SiF(NHSiH3)3 + NH3 reaction yielding SiH3(NH2) + SiF(NH2)(NHSiH3)2 in water, undissociated molecules at 1 mol/L in pure water, no explicit solvent by PBE0-D3(BJ)/SMD//B3LYP-D4 (remark: checked against only a few measurements) -> Gibbs energy of reaction at 25 °C 10.0 kJ/mol
zinc-blende SiGe, F at an interstitial site, an ordered alloy, charge 0, spin 1/2, about Cs symmetry, nucleus: Si with 4 Ge at 2.38 to 2.40 Å, 5.51 Å from the atom with the most spin by r2SCAN on HSE06 geometries (remark: this charge is never the stable one; the isotropic part lacks core polarization) -> isotropic ²⁹Si hyperfine coupling a -35.2 MHz, axial ²⁹Si hyperfine coupling b (A∥ = a + 2b) -2.69 MHz
amorphous In-Ga-Zn-O (In:Ga:Zn = 10:1:1), O atom (bonded to 3 In; 3.20 Å from the defect) at an O vacancy (charge +2; the missing O was bonded to 3 In; nearest metals In at 2.1 Å, In at 2.3 Å, In at 2.5 Å, In at 2.9 Å and In at 3.4 Å) by HSE06 on r2SCAN geometries (remark: such values missed their lab check; a learned potential made the glass) -> quadrupole coupling C_Q of ¹⁷O 6.09 MHz
perovskite-type SrTiO3, (110) film at -1% biaxial strain, space group C2/m, pseudocubic axes a ≤ b, single domain at 0 K and fixed strain by DFT-LDA (remark: the same calculation in r2SCAN+rVV10 missed its lab check; functionals disagree over twofold along one direction; functionals disagree on whether it's polar; omits the quantum motion that keeps real SrTiO3 non-polar) -> mean static permittivity 377, static permittivity normal to the film 403, static permittivity along a 462, static permittivity along b 476, static permittivity along c 195
the bcc Mo(110) / C49 HfSi2(001) junction, listed from the bottom up, matched at 12:3 surface cells, strained by up to 2.9%, each crystal's close-packed rows turned from the last one's by 17° by PBEsol+SOC + Landauer transport (remark: the same calculation in r2SCAN missed its lab check on sharp joins of pure metals; an idealized interface; may not be converged) -> specific resistance 3.16 fΩ m², mean electron reflection probability (incident from the lower Mo) 82.6 %, mean electron reflection probability (incident from the upper HfSi2) 50.7 %, Landauer conductance per area 0.2108 ×10¹⁵ S/m²
a-Si3N4 with 4.3 NH2/nm² and 4.3 NH/nm², reaction N-H* + Ta(NtBu)(NMe2)3 → N-Ta(NtBu)(NMe2)2* + HNMe2 (Ta(NtBu)(NMe2)3 = (tert-butylimido)tris(dimethylamido)tantalum), 1.16 nm² cell, gas at 10 Pa by transition-state theory on rev-vdW-DF2//r2SCAN+rVV10 (remark: this method missed its lab check on sticking probabilities; crowded by its periodic images; its edge-sharing tetrahedra may be unusually reactive; one patch of a glass that a learned potential made; the slab has a lower form) -> log10 of the net rate per site in s⁻¹, ignoring competing reactions (150 °C) 0.8, log10 of the net rate per site in s⁻¹, ignoring competing reactions (250 °C) -0.2, log10 of the net rate per site in s⁻¹, ignoring competing reactions (350 °C) -0.9, log10 of the net rate per site in s⁻¹, ignoring competing reactions (450 °C) -1.3
amorphous Ga-Zn oxide (Ga:Zn = 1:5), O atom (bonded to 1 Ga and 3 Zn; 3.52 Å from the defect) at an O vacancy holding one H (charge +1; as H on metal; the missing O was bonded to 1 Ga and 2 Zn; nearest metals Ga at 1.9 Å, Zn at 2.0 Å, Zn at 2.6 Å, Zn at 2.8 Å and Zn at 2.9 Å) by LAK on r2SCAN geometries (remark: such values missed their lab check; a learned potential made the glass; includes a lasting rearrangement of the glass) -> quadrupole coupling C_Q of ¹⁷O -3.07 MHz
Si(100)-(2×1), with one H on each dimer atom, band of the rock of CH3 bonded to Al (the highest in wavenumber of 3 such; one mode per cell) at the reacting site after the step Si-H* + AlMe3 → Si-AlMe2* + CH4, 1.2 nm² cell by DFT (PBEsol) (remark: not checked against measurements; the product may have lower forms) -> infrared intensity (per cell, field normal to the surface) 85 km/mol
bare TiN(100) versus amorphous SiO2 with 4.1 OH per nm², initial uptake of bis(ethylbenzene)molybdenum after the inhibitor butanethiol (100 Pa; a layer with a one-molecule gap in each cell wherever it stays), precursor at 10 Pa by transition-state theory on optB88-vdW//r2SCAN+rVV10 (no better than guessing on published processes) (remark: r2SCAN+rVV10 missed its lab check on sticking probabilities; first steps on ideal surfaces, not a film's selectivity; one patch of a glass that a learned potential made; the limits are for a further step that takes 1 s or no time; the slab has a lower form; this approach missed its lab check on selectivity; uptake on SiO2 is rough; uptake on TiN(100) is rough) -> lower limit of log10 of the uptake rate on TiN(100) over that on SiO2 (150 °C) -35.5, lower limit of log10 of the uptake rate on TiN(100) over that on SiO2 (250 °C) -27.8, lower limit of log10 of the uptake rate on TiN(100) over that on SiO2 (350 °C) -23.3, upper limit of log10 of the uptake rate on TiN(100) over that on SiO2 (150 °C) -32.4, upper limit of log10 of the uptake rate on TiN(100) over that on SiO2 (250 °C) -23.5, upper limit of log10 of the uptake rate on TiN(100) over that on SiO2 (350 °C) -17.5
amorphous HfO2 with 6.7 OH/nm², reaction OH* + Hhfac → hfac* + H2O (Hhfac = hexafluoroacetylacetone (enol)), 1.19 nm² cell by r2SCAN+rVV10 (remark: one patch of a glass that a learned potential made; other bonds change too) -> length of the new Hf-O bond in the product 2.36 Å
wurtzite-phase ZnO(0001) hydroxylated to a coverage of 5.6 bridge-bonded OH per nm², reaction aniline → NHPh* + H* (by N-H scission), 1.08 nm² cell, gas at 10 Pa by transition-state theory on HSE06-D3(BJ)//r2SCAN+rVV10 (remark: r2SCAN+rVV10 missed its lab check on sticking probabilities; includes a rearrangement of the surface; the polar slab has an unscreened field; the product can fall back, so it assumes a further step that takes 1 s) -> log10 of the net rate per site in s⁻¹, ignoring competing reactions (150 °C) -3.3, log10 of the net rate per site in s⁻¹, ignoring competing reactions (250 °C) -2.7, log10 of the net rate per site in s⁻¹, ignoring competing reactions (350 °C) -3.4, log10 of the net rate per site in s⁻¹, ignoring competing reactions (450 °C) -4.9
gaseous Hf(NH2)(NMe2)2⁺, singlet, cation of: amidobis(dimethylamido)hafnium by ωB97X-D3(BJ) -> zero-point energy 5.177 eV